| compound | symmetry | system | functional | remark | result |
|---|---|---|---|---|---|
| monoclinic Fe5Ge | C2/m | - | SevenNet-l3i5 (machine-learned potential) | - | highest zone-centre vibration of the computed cell 258.3 cm⁻¹ |
| hexagonal Ir2PbGe | P-6m2 | - | HSE06 | - | highest zone-centre vibration of the computed cell 216.4 cm⁻¹; energy of mixing from IrPb and IrGe in the P63/mmc structure 67.68 meV/atom |
| cubic Sr3PbS | Pm-3m | - | SOGGA11 | - | highest zone-centre vibration of the computed cell 248.6 cm⁻¹ |
| tetragonal ZnTlInSnP4 | I-4 | - | SOGGA11 | - | highest zone-centre vibration of the computed cell 326.3 cm⁻¹; energy of mixing from ZnIn2SnP4 and ZnTl2SnP4 in the I-42m structure 0.768 meV/atom |
| orthorhombic AlGa4N3O3 | Pmm2 | - | r2SCAN | - | highest zone-centre vibration of the computed cell 863.3 cm⁻¹; energy of mixing from Al5N3O3 and Ga5N3O3 in the Pmm2 structure 39.97 meV/atom |
| delafossite YCuO2 | R-3m | - | MACE-MPA-0 (machine-learned potential) | - | highest zone-centre vibration of the computed cell 626.1 cm⁻¹ |
| orthorhombic Ta3Mn3Ir3Al2Tl | Imm2 | - | PBEsol | - | highest zone-centre vibration of the computed cell 323.8 cm⁻¹; energy of mixing from TaMnIrAl and TaMnIrTl in the F-43m structure 5.953 meV/atom |
| orthorhombic CsKPt3Se4 | Fmm2 | - | rev-vdW-DF2 | doubtful: it relaxed to a cell whose proportions differ from the given one's by over 8% | highest zone-centre vibration of the computed cell 228.2 cm⁻¹; energy of mixing from K2Pt3Se4 and Cs2Pt3Se4 in the Fmmm structure 8.159 meV/atom |
| orthorhombic AgAlSe2 | Pmn2_1 | - | PET-MAD-S 1.6 (machine-learned potential) | - | highest zone-centre vibration of the computed cell 436.4 cm⁻¹ |
| monoclinic Bi3SbTe6 | Cm | - | r²SCAN+D3(BJ) | - | highest zone-centre vibration of the computed cell 158.3 cm⁻¹; energy of mixing from Bi2Te3 and Sb2Te3 in the R3m structure 1.272 meV/atom |
| rhombohedral K2BaMoWO8 | R3m | - | r2SCAN | - | highest zone-centre vibration of the computed cell 951.4 cm⁻¹ |
| Be2Ge2PBi3 | C2 | - | r2SCAN | - | highest zone-centre vibration of the computed cell 570.2 cm⁻¹ |
| monoclinic Li3AgGe2O6 | P2_1 | - | r2SCAN | - | highest zone-centre vibration of the computed cell 826.8 cm⁻¹ |
| orthorhombic ordered PbS0.75Te0.25 | Cmmm | - | PBEsol | - | highest zone-centre vibration of the computed cell 201.6 cm⁻¹ |
| NaCl-type CdS | - | - | MACE-MPA-0 (machine-learned potential) | - | highest zone-centre vibration of the computed cell 245.7 cm⁻¹ |
| rhombohedral AgVO3 | R-3 | - | r2SCAN | - | highest zone-centre vibration of the computed cell 797.9 cm⁻¹ |
| orthorhombic MnTe | Cmc2_1 | +2.4% (100) biaxial strain | SevenNet-0+D3(BJ) (machine-learned potential) | - | highest zone-centre vibration of the computed cell 182.5 cm⁻¹ |
| triclinic LiSrCuCl5F | P1 | - | HSE06 | - | highest zone-centre vibration of the computed cell 369.8 cm⁻¹; largest spin moment on one atom 0.924 μB; energy of mixing from LiSrCuF6 and LiSrCuCl6 in the P312 structure 2.391 meV/atom |
| monoclinic La2TeSeS | P2/m | - | r²SCAN+D3(BJ) | - | highest zone-centre vibration of the computed cell 219.0 cm⁻¹; energy of mixing from La2Te2S and La2Se2S in the R-3m structure 1.795 meV/atom |
| triclinic ordered SiSbTe0.5Se2.5 | P1 | - | MACE-MPA-0+D3(BJ) (machine-learned potential) | - | highest zone-centre vibration of the computed cell 484.5 cm⁻¹; energy of mixing from SiSbTe3 and SiSbSe3 in the R-3 structure 1.642 meV/atom |
| CuAuCdSiTe4 | I-4 | - | optB88-vdW | - | highest zone-centre vibration of the computed cell 316.3 cm⁻¹; energy of mixing from Cu2CdSiTe4 and Au2CdSiTe4 in the I-42m structure 0.192 meV/atom |
| triclinic ordered AlSI0.5Br0.5 | P1 | - | HSE06+D3 | - | highest zone-centre vibration of the computed cell 499.4 cm⁻¹ |
| rhombohedral RbK2YI6 | R-3 | - | HSE06 | - | highest zone-centre vibration of the computed cell 156.2 cm⁻¹; energy of mixing from Rb3YI6 and K3YI6 in the R-3 structure 2.100 meV/atom |
| monoclinic InGa2BP4 | Cm | - | PET-OMat-S (machine-learned potential) | - | highest zone-centre vibration of the computed cell 670.4 cm⁻¹ |